Computed values

| Compound | Space group | Case | Theory | Total energy with respect to the rutile-type structure [meV/atom] |
|---|---|---|---|---|
| rutile GeO2 | P42/mnm | started as Pnnm | r2SCAN+D3(BJ) | 0.000 |